PBE run on TaWS4, sheet, on the lattice of TaWSe4 finished: near-Fermi-level density of states (DOS, window half-width ≈ 0.2 eV) = 0.370 states/eV per atom
PET-OMat-S (machine-learned potential) run on Si2CGe in I-42d, #122, -0.75% biaxial strain in the (100) plane finished: energy relative to the unstrained structure = 1.312 meV/atom, mean in-plane stress σ∥ (positive = tensile) = -1.853 GPa
revTPSS run on AlBP2 in Pmma, #51 (remark: doubtful) finished: near-Fermi-level density of states (DOS, window half-width ≈ 0.2 eV) = 0.030 states/eV per atom
MACE-MPA-0+D3(BJ) (machine-learned potential) run on Zr2SSe3 in P3m1, #156, on the lattice of Sn2SSe3 finished: K0 = 26 GPa
PBEsol run on ZnHgSeTe in R3m finished: second-order elastic constant C44 = 16.39 GPa, Poisson's ratio (Voigt–Reuss–Hill average) = 0.342, longitudinal wave velocity of the polycrystalline aggregate = 3.206 km/s, polycrystalline shear wave velocity = 1.569 km/s, θD from the mean sound velocity = 172.1 K
r²SCAN run on CoMoSi in P-62m, #189, -1.5% uniaxial strain along [11-20] finished: near-Fermi-level density of states (DOS, window half-width ≈ 0.2 eV) = 0.955 states/eV per atom
r2SCAN+D3(BJ) run on Pt4SSe4Te3 in Cm, #8, +3.6% biaxial strain in the (001) plane finished: mean atomic volume = 23.5 Å^3/atom
PBEsol run on CoAg in P2/m, on the lattice of CoCu finished: near-Fermi-level density of states (DOS, window half-width ≈ 0.2 eV) = 0.930 states/eV per atom, spin polarization near the Fermi level = -69.48 %, maximum site-projected spin moment = 1.448 μ_B
PBE run on Ge5C3 in Pmm2 finished: ΔEf = 0.52 eV/atom
MACE-MPA-0 (machine-learned potential) run on Co3PtSi4 in Amm2, #38 finished: mean atomic volume = 12.0 Å^3/atom
HSEsol run on ScInN2 in P4/mmm, -1% uniaxial strain along [110] finished: calculated VBM–CBM gap = 1.65 eV
PBE run on ZnCd3Mg2Te6 in C222, #21, -0.5% uniaxial strain along [100] finished: effective mass of electrons = 0.10 mₑ
PBE+D3(BJ) run on ReMo3S6Se2 in P3m1, #156 finished: lattice parameter a = 3.162 Å, cell parameter along the c axis = 24.50 Å, density = 6.453 g/cm^3, average nearest-neighbour interatomic distance = 2.419 Å
PBEsol+D3(BJ) run on PbCsCl2Br in P4/mmm, #123 finished: harmonic average of the effective mass of holes over crystal directions = 0.143 mₑ
MS2 run on Si3Sb4 in Fd-3m, #227 finished: near-Fermi-level density of states (DOS, window half-width ≈ 0.4 eV) = 0.576 states/eV per atom
PBE+U run on CrLiSiO4 in Pnma, #62 finished: magnetization M = 0.43 μ_B/atom